Calculated properties

| compound | functional | remark | result |
|---|---|---|---|
| reaction Hf(NH2)CpCl2* → Hf(HCl)Cp(NH)Cl* on Hf/N-terminated HfN(100) | harmonic transition-state theory on r²SCAN+rVV10//rev-vdW-DF2 | the same calculation in rev-vdW-DF2 missed its lab check on barriers; probably too high; no saddle, and the path may rise further | log10(k_f/s⁻¹) at 200 °C -14.2; log10(k_f/s⁻¹) at 300 °C -9.1; log10(k_f/s⁻¹) at 400 °C -5.5; lg(k_rev/s⁻¹) at 300 °C 10.4 |
| cyclo[C(CH2CH3)CH2CH2CH2CH] adsorbed on Al-terminated NiAl(100) | RPBE//rev-vdW-DF2 | the same calculation in rev-vdW-DF2 missed its lab check | adsorption energy (negative values indicate binding) -0.42 eV; formation energy referenced to gas-phase CH₄ and H₂ 6.37 eV |